{"compound": "θ-Al2O3", "system": "Ni diffusing interstitially, q = +2, unpaired electrons: 2", "method": "RPA+ on r2SCAN's orbitals", "remark": "this method missed its lab check", "migration barrier along [0 1 0] [eV]": 0.61}
{"compound": "BN", "space_group": "P63/mmc", "system": "C migration by the interstitial mechanism, hexagonal, charge -2", "method": "HSE", "ΔE_m for migration in the (0 0 1) plane [eV]": 1.06}
{"compound": "AlAs", "space_group": "F-43m", "system": "Te migration by the vacancy mechanism, zinc-blende, on As's site, paired with a vacancy of As, charge +2", "method": "HSE", "remark": "The guest and the vacancy have formal charges of one sign, so they may repel, and be kept together only by the definition", "migration energy (E_m) for three-dimensional transport [eV]": 2.69, "highest solute-jump saddle-point energy E_sp [eV]": 2.45}
{"compound": "ordered ferroelectric HfZrO4", "system": "Co diffusing interstitially, q = +3", "method": "HSE", "remark": "At the highest saddle the closed shell isn't the lowest electronic state; If the spin changes on the way, to 2 unpaired electrons, the barrier in r2SCAN in the smaller cell could be as low as 3.18 eV; If the spin changes on the way, to 4 unpaired electrons, the barrier in r2SCAN could be as low as 2.86 eV; If the spin changes on the way, to 4 unpaired electrons, the barrier in HSE06 could be as low as 2.88 eV; this method missed its lab check", "migration barrier along [1 0 0] [eV]": 3.82}
{"compound": "ZnTe", "system": "H migration by the interstitial mechanism, zinc-blende, charge +1", "method": "RPA+ on r2SCAN's orbitals", "remark": "this method missed its lab check", "migration energy barrier for 3D percolation [eV]": 0.53}
{"compound": "zircon-type ZrSiO4", "system": "Co diffusing interstitially, q = +1, unpaired electrons: 2", "method": "HSE", "remark": "By the program's test, r2SCAN's top is a crossing of two electronic states, and not a smooth saddle", "migration barrier along [0 0 1] [eV]": 0.60}
{"compound": "As1 Ga1", "system": "H diffusing interstitially, q = -1", "method": "RPA+ on r2SCAN's orbitals", "migration energy barrier for 3D percolation [eV]": 0.98}
{"compound": "rocksalt LiBr", "system": "Li diffusion via vacancies, q = -1", "method": "r²SCAN", "migration energy for a single jump over the shortest distance (3.87 Å) [eV]": 0.37}
{"compound": "ordered crystalline InGaZnO4", "system": "Si diffusing interstitially, q = +4", "method": "r²SCAN", "remark": "In r2SCAN a form with the displaced host atom further from the guest, or the host further rearranged, lies up to 0.4 eV below the lowest compact form; this method missed its lab check", "migration barrier along [0 1 0] [eV]": 1.97}
{"compound": "Ga1 P1", "system": "C diffusing interstitially, q = 0", "method": "HSE", "migration energy (E_m) for three-dimensional transport [eV]": 0.92}
{"compound": "AlN", "system": "Si migration by the vacancy mechanism, wurtzite, on Al's site, paired with a vacancy of Al, charge -2", "method": "CCSD(T) embedded in RPA+", "remark": "this method missed its lab check", "ΔE_m for migration in the (0 0 1) plane [eV]": 3.31}
{"compound": "β-Si3N4", "system": "H diffusing interstitially, q = -1", "method": "HSE", "remark": "this method missed its lab check", "migration barrier along [0 0 1] [eV]": 0.78}
{"compound": "rutile SnO2", "system": "Mg diffusing interstitially, q = +2", "method": "HSE", "migration barrier along [0 0 1] [eV]": 0.28}
{"compound": "monoclinic HfO2", "system": "N diffusing interstitially, q = +3", "method": "HSE", "remark": "In earlier runs, with structures that HSE06 relaxed itself, its barrier was 1.56 eV, so r2SCAN's may not suit this or the later methods; this method missed its lab check", "ΔE_m for migration in the (1 0 0) plane [eV]": 1.44}
{"compound": "bulk 2H-WSe2", "system": "V_Se-mediated N_Se diffusion, q = +1", "method": "HSE", "ΔE_m for migration in the (0 0 1) plane [eV]": 3.57, "highest solute-jump saddle-point energy E_sp [eV]": 3.57}
{"compound": "Ga1 Sb1", "system": "W diffusing interstitially, q = 0", "method": "r²SCAN", "remark": "At the highest saddle the closed shell isn't the lowest electronic state; If the spin changes on the way, to 2 unpaired electrons, the barrier in r2SCAN in the smaller cell could be as low as 1.24 eV; In r2SCAN, in the smaller cell, this record's own spin lies at only 1.50 eV at the highest saddle of the path with 2 unpaired electrons; If the spin changes on the way, to 4 unpaired electrons, the barrier in HSE06 could be as low as 1.10 eV", "migration energy (E_m) for three-dimensional transport [eV]": 1.81}
{"compound": "Se1 Te1 Zn2", "space_group": "P-4m2", "system": "Zn diffusion via vacancies, ion charge: 2, path: the easiest", "method": "r2SCAN+rVV10 on a learned potential's paths", "E_mig [eV]": 0.95}
{"compound": "tetragonal SrTiO3", "system": "As diffusing interstitially, q = +5", "method": "HSE", "migration energy (E_m) for three-dimensional transport [eV]": 1.89}
{"compound": "SiC", "system": "Te migration by the vacancy mechanism, 4H, on Si's site, paired with a vacancy of Si, charge +1, unpaired electrons: 1", "method": "RPA+ on HSE06's orbitals", "remark": "The program warned of lost_moment; this method missed its lab check", "ΔE_m for migration in the (0 0 1) plane [eV]": 6.25}
{"compound": "ordered zincblende InGaAs2", "system": "V_As-mediated P_As diffusion, q = +1", "method": "HSE", "remark": "this method missed its lab check", "ΔE_m for migration in the (0 0 1) plane [eV]": 2.58}
{"compound": "zircon-type HfSiO4", "system": "Co diffusing interstitially, q = +1, unpaired electrons: 2", "method": "HSE", "remark": "By the program's test, r2SCAN's top is a crossing of two electronic states, and not a smooth saddle", "migration barrier along [0 0 1] [eV]": 0.60}
{"compound": "orthorhombic Si2N2O", "system": "Na diffusing interstitially, q = +1", "method": "HSE", "remark": "this method missed its lab check", "migration barrier along [0 0 1] [eV]": 0.51}
{"compound": "zincblende BAs", "system": "C diffusing interstitially, q = 0, unpaired electrons: 2", "method": "r²SCAN", "remark": "If the spin changes on the way, to 0 unpaired electrons, the barrier in r2SCAN could be as low as 0.84 eV; If the spin changes on the way, to 0 unpaired electrons, the barrier in HSE06 could be as low as 0.78 eV", "migration energy (E_m) for three-dimensional transport [eV]": 1.03}
{"compound": "As1 S2 Sc3", "space_group": "P-3m1", "system": "S diffusing interstitially, path: the easiest", "method": "r2SCAN on a learned potential's paths", "E_mig [eV]": 0.68}